Simulation summary

DFT-r2SCAN run on La2ZrPt3Ge4 (P-4m2, No. 115) finished: calculated bandgap energy = 0.00 eV
r²SCAN+U run on Cu5MnF12 (C2/m) finished: calculated bandgap energy = 0.24 eV
DFT-HSE06 run on Rb2Pa2USe6 (C2/m, No. 12) finished: calculated bandgap energy = 0.00 eV
DFT-HSE06 run on Ag3RuBr2F6 (C2/m) finished: calculated bandgap energy = 0.90 eV
GW (G0W0@r²SCAN) run on Rb2NaTiF6 (Immm) finished: calculated bandgap energy = 4.65 eV
DFT-r2SCAN run on Ni3ZnGa2 (P4/mmm, No. 123) finished: calculated bandgap energy = 0.00 eV
r²SCAN+rVV10 run on RbAgSrCl4 (P21/m, No. 11) finished: calculated bandgap energy = 3.71 eV
DFT-HSE06 run on NpS2Br2 (C2/m, No. 12) finished: calculated bandgap energy = 2.04 eV
DFT-HSE06 run on ScCmO4 (P4/mmm, No. 123) finished: calculated bandgap energy = 0.00 eV
DFT-HSE06 run on alpha-FeP4 finished: calculated bandgap energy = 2.04 eV [lab value: band gap = 0.32 eV (monoclinic, 300 K, thermal gap, twice the resistivity activation energy, resistivity vs temperature)]
DFT-HSE06 run on Ca6Sn2NCl (Fm-3m, No. 225) finished: calculated bandgap energy = 0.50 eV
DFT-HSE06 run on ordered Ge0.5Si0.5 (C2/m, No. 12) finished: calculated bandgap energy = 1.35 eV [lab value: Ge0.5Si0.5 (alloy, amorphous): optical gap = 1.43 eV (film, hydrogenated a-Si,Ge:H, about 50 at.% Ge, magnetron sputtered, Tauc plot)]
DFT-r2SCAN run on TlCuTcF6 (P312, No. 149) finished: calculated bandgap energy = 0.44 eV
DFT-HSE06 run on C6H11O5N (P1, No. 1) finished: calculated bandgap energy = 6.61 eV
DFT-HSE06 run on PaTi4S8 (R-3m, No. 166) finished: calculated bandgap energy = 0.00 eV
DFT-r2SCAN run on W4FeIr5 (P4/mmm) finished: calculated bandgap energy = 0.00 eV
DFT-r2SCAN run on Zr2In3 (P4/m, No. 83) finished: calculated bandgap energy = 0.00 eV
DFT-r2SCAN run on Sr6InRu2O12 (C2/m) finished: calculated bandgap energy = 0.00 eV
DFT-HSE06 run on KBC4O8 (Cmcm, No. 63) finished: calculated bandgap energy = 5.38 eV
DFT-HSE06 run on NiSbO2I (P21/m, No. 11) finished: calculated bandgap energy = 2.11 eV
DFT-HSE06 run on CmIr2P2 (P4/nmm) finished: calculated bandgap energy = 0.00 eV
r²SCAN+rVV10 run on Sc2NBr2 (P-3m1, No. 164) finished: calculated bandgap energy = 0.00 eV
DFT-r2SCAN run on Zr4C2BiS (P-6m2, No. 187) finished: calculated bandgap energy = 0.00 eV
DFT-HSE06 run on C12H8N2O4Se (C2/c, No. 15) finished: calculated bandgap energy = 2.43 eV
DFT-HSE06 run on CsLiSrCl4 (P21/m, No. 11) finished: calculated bandgap energy = 6.50 eV
DFT-r2SCAN run on MnAu12Al6 (R-3) finished: calculated bandgap energy = 0.00 eV
DFT-r2SCAN run on Ba2LaReO6 (Fm-3m, No. 225) finished: calculated bandgap energy = 0.00 eV
DFT-HSE06 run on Ti4O3N (Pm-3m) finished: calculated bandgap energy = 0.00 eV
DFT-HSE06 run on Lu3BiO3 (C2/m) finished: calculated bandgap energy = 0.49 eV
DFT-HSE06 run on BaNiPdSb2 (I-4m2) finished: calculated bandgap energy = 0.00 eV
DFT-HSE06 run on Eu2AmMoO6 (P-1, No. 2) finished: calculated bandgap energy = 0.00 eV
DFT-HSE06 run on BiMnCrO6 (P42nm, No. 102) finished: calculated bandgap energy = 1.28 eV